ScCuBa2O4 (space group #123) by r²SCAN => V/N 17.0 A^3/atom
cubic ZrBaO3 by r2SCAN, with faces that PET-OMat relaxed and DFT didn't => formation energy of a 5 nm nanoparticle (slabs relaxed with an MLIP only) -3.473 eV per atom